Calculated properties

Formula, Space group, System, Method, Remark, Result
InAl5P2As4, P1, "neutral As vacancy (site 3 of 4), 24-atom cell", MS0, "doubtful: the moment doesn't fit the electron count, so bands are partly filled on this k-mesh", net spin moment of the cell 0.888 μB; largest spin moment on one atom 0.069 μB
NaSrLaBr6, P3, "neutral Sr interstitial, 27-atom cell", DFT (PBEsol), doubtful, net spin moment of the cell 0.249 μB; largest spin moment on one atom 0.136 μB
Ag3 Cs1 F6, "P1, No. 1", "Cd-for-Ag substitution (site 1 of 3), 1-in-9 replacement", DFT (r2SCAN), doubtful, net spin moment of the cell 1 μB; largest spin moment on one atom 0.449 μB
calcium hexafluorozirconate, "Cmme, No. 67", "neutral Ca vacancy defect, periodic cell with 32 atoms", BEEF-vdW, -, net spin moment of the cell 2 μB; largest spin moment on one atom 0.422 μB
2Ha-tantalum diselenide, -, "Gd-for-Ta substitution, 1-in-8 replacement", HISS, -, net spin moment of the cell 5.005 μB; largest spin moment on one atom 7.042 μB
beta-silicon nitride, -, "Nb-for-Si substitution, x_Nb = 8.33%", DFT (r2SCAN), -, net spin moment of the cell 1 μB
Mn1 Se4 Y2, "I41/amd, No. 141", "Fe-for-Mn substitution, 1-in-4 replacement", r2SCAN+rVV10, doubtful: the cell isn't fully relaxed, net spin moment of the cell 19 μB; largest spin moment on one atom 4.482 μB
manganese selenide, "Pmm2, No. 25", "Cr-for-Mn substitution (7-fold site), 1-in-12 replacement", DFT (PBEsol), -, net spin moment of the cell 0.977 μB; largest spin moment on one atom 3.684 μB
Cu3 Mn3 Se8, "R-3m, No. 166", "neutral Mn antisite on the Cu site (4-fold site), periodic cell with 28 atoms", hybrid DFT (HSE06), -, net spin moment of the cell 22 μB; largest spin moment on one atom 4.265 μB
Bi2 La1 O6 Sc1, "R3, No. 146", "P-for-O substitution (site 2 of 2), 1-in-24 replacement", BLYP, -, net spin moment of the cell 1 μB; largest spin moment on one atom 0.461 μB
Cl9 Nb2 S4 Tl5, "Immm, No. 71", "Si-for-Tl substitution (6-fold site), 1-in-10 replacement", DFT (LDA), -, net spin moment of the cell 1 μB; largest spin moment on one atom 0.610 μB
Br1 I3 Na4, "Pm-3m, No. 221", "Te-for-I substitution, 1-in-12 replacement", BLYP, -, net spin moment of the cell 0.997 μB; largest spin moment on one atom 0.392 μB
Bi2 O9 Si3, "P63/m, No. 176", "Au-for-Si substitution, 1-in-6 replacement", WC, -, net spin moment of the cell 1 μB; largest spin moment on one atom 0.309 μB
copper zinc silicon sulfide, "Pc, No. 7", "Bi-for-Si substitution, 1-in-4 replacement", DFT (PBEsol), "doubtful: the moment doesn't fit the electron count, so bands are partly filled on this k-mesh", net spin moment of the cell 0.773 μB; largest spin moment on one atom 0.081 μB
roquesite (copper indium sulfide), -, "Ru-for-In substitution, 1-in-8 replacement", r2SCAN+D3(BJ), -, net spin moment of the cell 1 μB; largest spin moment on one atom 0.720 μB
Si7 Sn5, "Pmm2, No. 25", "neutral Si vacancy defect (site 3 of 7), periodic cell with 24 atoms", DFT (r2SCAN), doubtful, net spin moment of the cell 0.219 μB; largest spin moment on one atom 0.028 μB